Simulation summary

A randomly mixed alloy of As₂S₁.₅Se₁.₅ (space group P2₁/c) was studied in hybrid DFT (HSE06), where its Ec(Γ) − E_VBM equals 2.32 eV and its band gap from the valence band maximum to the conduction band edge near k = (0.23, 0.31, −0.28) equals 2.34 eV. Within hybrid DFT (HSE06), a randomly mixed alloy of Zr₀.₁Ti₀.₉S₃ (space group P2₁/m) is found to have a band gap from the valence band maximum to the conduction band edge near k = (0.22, 0, −0.02) of 1.42 eV, an Eg to the CB edge at the BZ-boundary k-point (0.5, 0, −0.5) of 1.48 eV and an Eg to the CB edge at the BZ-boundary k-point (0.5, 0, 0) of 1.57 eV. A random alloy of Bi1.25Sb0.75S3 (space group Pnma) was studied in hybrid DFT (HSE06), where its Eg to the CB edge at the BZ-boundary k-point (0, 0, 0.5) equals 2.03 eV and its band gap from the valence band maximum to the conduction band edge near k = (0, 0.26, 0) equals 2.09 eV. A randomly mixed alloy of MoSe₁.₅₁₄S₀.₄₈₆ (space group R3m) was studied in hybrid DFT (HSE06), where its band gap from the valence band maximum to the conduction band edge near k = (0.33, 0.34, 0.5) equals 1.50 eV and its band gap from the valence band maximum to the conduction band edge near k = (0.33, 0.33, 0) equals 1.51 eV. A randomly mixed alloy of Ag₀.₇₅Cu₂.₂₅PSe₄ (space group Pmn2₁) was studied in hybrid DFT (HSE06), where its band gap from the valence band maximum to the conduction band edge near k = (0, 0, 0.37) equals 1.27 eV. A random alloy of ZrTe1.5S1.5 (space group P21/m) was studied in hybrid DFT (HSE06), where its Eg to the CB edge at the BZ-boundary k-point (0, 0, 0.5) equals 0.80 eV, its band gap from the valence band maximum to the conduction band edge near k = (0.11, 0, −0.3) equals 0.88 eV and its band gap from the valence band maximum to the conduction band edge near k = (0.22, 0, −0.02) equals 1.08 eV. A randomly mixed alloy of MgSiAs₁.₇₆₇P₀.₂₃₃ (space group I4̄2d) was studied in hybrid DFT (HSE06), where its band gap from the valence band maximum to the conduction band edge near k = (0.1, 0, 1) equals 2.16 eV. A randomly mixed alloy of ZnSiP₁.₇₈₁As₀.₂₁₉ (space group I4̄2d) was studied in hybrid DFT (HSE06), where its band gap from the valence band maximum to the conduction band edge near k = (0.07, 0, 1) equals 2.14 eV.